* rocksalt KBr: PBE+D3 effective mass of electrons 0.39 m_0; vs measured: electron mass = 0.7 m_e (polaron mass, cyclotron resonance)